At the r2SCAN meta-GGA level, CaAlSnH (space group P3m1) shows a V/N of 20.7 Å³/atom.